DFT results

Compound	System	Method	Remark	Mean length of the stretching bonds [Å]
otherwise H-terminated Si(110)	band of the Si-H stretch of SiH bonded to three Si (one mode per cell) at the reacting site after the step SiH3* → SiH* + H2(g) (at two bonded surface atoms (Ge-SiH3 and Ge-H)), 1.3 nm² cell	PBEsol	the product may have lower forms	1.507